Simulation summary

Compound; Case; Method; Remark; Base-10 logarithm of the forward reaction rate constant in s⁻¹ at 200 °C; Base-10 logarithm of the forward reaction rate constant in s⁻¹ at 300 °C; Base-10 logarithm of the forward reaction rate constant in s⁻¹ at 400 °C; log10 of the reverse rate constant in s⁻¹ at 300 °C, per site at unit coverages
decomposition of surface-bound RuO(CH₂CHCHCH₂) to surface-bound Ru(CH₂CHCHCH₂) and O on Ru(10-15) already carrying 8.9 O adatoms per nm²; 1.35 nm² of surface per periodic cell; harmonic transition-state theory on rev-vdW-DF2; "this method missed its lab check on clean surfaces' barriers; the layer rearranges into a higher form than its reference, and a lower one may exist; the search may have missed a lower arrangement of the layer"; 0.1; 2.4; 4.0; 0.8